HgSeTeZn [R3m, no. 160]
functional: DFT (PBE)
remark: doubtful
shear modulus (Hill average): 13.68 GPa
Young's modulus (Hill average): 36.91 GPa
elastic constant C11: 57.86 GPa
elastic constant C12: 31.99 GPa
elastic constant C13: 28.16 GPa
elastic constant C33: 75.30 GPa

lithium hydroxide [P4/nmm, no. 129], (001) biaxial strain, ε = -2%
functional: DFT-LDA
mean electron mass: 0.69 m_e

VPtSi [F-43m]
functional: DFT (PBEsol)
energy of formation: -0.47 eV/atom

cubic lanthanum manganite, under 2 GPa
functional: LDA+U
density of states within about 0.2 eV of the Fermi level: 0.098 states/eV per atom
spin polarisation near the Fermi level: 100 %
largest spin moment on one atom: 3.792 μB
experiment: LaMnO3 (Pnma) at ambient pressure: ordered moment 3.7 μB (for Mn)

Be2Zn2SeSTe2 [P3m1]
functional: PET-OMat-S (machine-learned potential)
elastic constant C44: 25.89 GPa

hexagonal zinc selenide, (0001) in-plane biaxial strain of +3%, no out-of-plane cell relaxation
functional: DFT (PBE)
mean electron mass: 0.08 m_e
experiment: unstrained ZnSe (F-43m): electron mass 0.14 m_e (298 K)

SSb₂Te₂, 2D sheet
functional: PBE+D3
computed band gap: 0.86 eV

N₂TaV [P3m1, no. 156], [0001] axis strained uniaxially by -3%
functional: WC
density of states within about 0.4 eV of the Fermi level: 0.540 states/eV per atom

AgMo [Cmmm, no. 65], +0.75% shear deformation between [010] and [100]
functional: AM05
density of states within about 0.2 eV of the Fermi level: 0.676 states/eV per atom
mean Fermi velocity: 5.635 10⁵ m/s
energy relative to the unstrained cell: 0.384 meV/atom
shear stress: 1.046 GPa

sinoite (disilicon dinitride oxide), (001) biaxial strain, ε = -2.4%
functional: PBEsol+D3(BJ)
hole mass (harmonic mean over directions): 1.776 m_e
energy relative to the unstrained cell: 10.99 meV/atom
mean in-plane stress, positive in tension: -6.198 GPa

silver aluminate [Pna2₁, no. 33], (010) biaxial strain, ε = +2.4%
functional: DFT (PBEsol)
remark: doubtful
mean electronic relative permittivity: 4.488
long-wavelength refractive index (mean over directions): 2.119

HfTiO4 [I-4m2]
functional: DFT (PBEsol)
computed band gap: 2.24 eV
experiment: HfTiO4 (orthorhombic, Pbcn): optical gap 3.42 eV (film, as deposited, indirect allowed transition, XPS Hf:Ti 0.48:0.52, optical absorption)

Ti2RuAl [P4/mmm]
functional: MACE-MPA-0 (machine-learned potential)
shear modulus (Hill average): 53.10 GPa
Young's modulus (Hill average): 144.4 GPa
elastic constant C11: 270.2 GPa
elastic constant C12: 107.1 GPa
elastic constant C13: 156.4 GPa
elastic constant C33: 180.7 GPa

Mo₃N₄Nb [P3̄m1, no. 164]
functional: DFT (r2SCAN)
remark: doubtful: it includes the strain energy of another functional's geometry
energy of formation: -0.64 eV/atom

Mg2SSe [P3m1]
functional: PET-OMat-S (machine-learned potential)
volume: 25.0 Å³/atom

BaCaVO4 [I4mm]
functional: DFT (PBEsol)
net moment: 0.12 μB/atom